Simulation summary

When NaHgCl$_3$ in Pnma, #62 is calculated with HSE06 with spin-orbit coupling, the theoretical bandgap energy is 3.88 eV.
When the (10$\bar{1}$) surface of Rb$_2$Cr$_4$O$_7$ in P2$_1$/m, #11 is calculated with RPBE, the RPBE adsorption energy of H is 0.01 eV.
We ran HSE06, as a correction to r²SCAN+rVV10 on the (0001) surface of ilmenite-type LiAsO3 in R-3 (against: InP) and found that its ionisation energy calculated with HSE06 is 7.56 eV and its E$_{vac}$ − E$_C$ (HSE06) is 1.70 eV.
We ran DD-r²SCANH with spin-orbit coupling on Mg$_3$CdO$_4$ in Cmmm, #65 and found that its bandgap difference (lowest direct − fundamental, DD-r2SCANH) is 0.25 eV.